Computed values

| Crystal | Space group | System | Method | Calculated smallest direct gap [eV] |
|---|---|---|---|---|
| CaAs2 | Pnma | (010) surface, 7.6 Å film | mTASK | 1.747 |